Crystal  Symmetry  System  Method  Result
tin platinum selenide Sn$_{2}$PtSe$_{6}$  P$\bar{3}$m1  4.5 GPa  PBE+D3(BJ)  calculated electronic band gap 0.00 eV
ordered GeS$_{0.5}$Se$_{0.5}$  P2$_{1}$/m  under +1.5% shear between [100] and [010]  rev-vdW-DF2  mean distance to the closest neighbouring atom 2.493 Å; shortest Se–neighbor distance in the first coordination shell 2.574 Å; maximum first-shell Se–neighbour separation r$_{max}$ 2.597 Å
Ge2SiC  Pmm2  at 6 GPa  GGA-PBEsol  cell length a 3.277 Å; lattice parameter b 3.734 Å; cell length c 10.34 Å; crystal density 4.864 g/cm^3; mean distance to the closest neighbouring atom 2.127 Å; shortest C–neighbor distance in the first coordination shell 1.890 Å
sodium zinc antimonide (NaZnSb)  P4/nmm  -  GGA-PBE  ΔE$_{f}$ -0.32 eV atom⁻¹
intermetallic CoNiCu$_{2}$  Pmm2  -  PET-OMat-S (machine-learned potential)  cell volume per atom 11.3 Å³/atom
hafnium titanium nitride HfTi$_{2}$N$_{3}$  C2/m  +1.5% biaxial strain parallel to (001)  GGA-PBEsol  cell volume per atom 10.3 Å³/atom
EuVO$_{2}$S  P4/mmm  -  GGA-PBEsol  cell volume per atom 13.8 Å³/atom
intermetallic CaIn$_{2}$  P6$_{3}$/mmc  -  MACE-MPA-0 (machine-learned potential)  ΔE$_{f}$ -0.45 eV atom⁻¹
TaNbAsP  Imm2  -3.6% biaxial strain parallel to (010)  LAK  cell volume per atom 16.4 Å³/atom
intermetallic Be$_{3}$In  P$\bar{6}$m2  cell parameters taken from Be$_{3}$Al  GGA-PBE  average DOS within approximately ±0.2 eV of the Fermi level 0.269 states/eV per atom; average band velocity magnitude at E$_{F}$ 9.169 10⁵ m/s
ordered Hf$_{0.5}$Zr$_{0.5}$O$_{2}$  P2$_{1}$  -  GGA-PBEsol  calculated minimum vertical band gap 4.143 eV
ordered Ta$_{0.25}$Nb$_{0.75}$P  C2/m  -  GGA-PBEsol  ΔE$_{f}$ -0.65 eV atom⁻¹